Computed values

Crystal & Symmetry & Method & Remark & Result \\
\hline
LiCrSiO4 & Imma & r2SCAN meta-GGA & - & max. atomic moment 2.39 Bohr magnetons; spontaneous magnetization 0.00 T; energy of the lowest non-ferromagnetic order relative to the ferromagnetic state -25 meV per magnetic atom \\
Rb$_2$LiTiF$_6$ & Fm$\bar{3}$m, No. 225 & r²SCAN+U & the magnetic order is undecided & max. atomic moment 0.72 Bohr magnetons; spontaneous magnetization 0.08 T; energy of the lowest non-ferromagnetic order relative to the ferromagnetic state 0.0 meV per magnetic atom \\
HfCoBC & P4/nmm & r2SCAN meta-GGA & the magnetic order is undecided & max. atomic moment 0.13 Bohr magnetons; spontaneous magnetization 0.03 T; abs(P(E$_F$)) 25 %; energy of the lowest non-ferromagnetic order relative to the ferromagnetic state 1 meV per magnetic atom \\
Cu3CdFe4O12 & Im-3 & r2SCAN meta-GGA & - & max. atomic moment 3.14 Bohr magnetons; spontaneous magnetization 0.80 T; abs(P(E$_F$)) 74 %; energy of the lowest non-ferromagnetic order relative to the ferromagnetic state 51 meV per magnetic atom \\